Crystal & Space group & Theory & Density of states at the Fermi level [states/eV per atom] & Mean Fermi velocity [10⁵ m/s] \\
\hline
YCl & R-3m & PBE+D3(BJ) & 2.123 & 1.151 \\